Calculated properties

[HSE06+SOC] CaMg2ZnF8 [Cmmm], hole carriers: maximum power factor per unit relaxation time (PF/τ) at room temperature = 39 ×10¹⁰ W/(m K² s), maximum power factor per unit relaxation time (PF/τ) at 600 K = 45 ×10¹⁰ W/(m K² s), maximum power factor per unit relaxation time (PF/τ) at 900 K = 44 ×10¹⁰ W/(m K² s)